crystal  symmetry  case  theory  RMS displacement of Pb along one axis at 298 K (r2SCAN) [Å]
PbLa3O6  R-3  element: Pb  r2SCAN, harmonic  0.089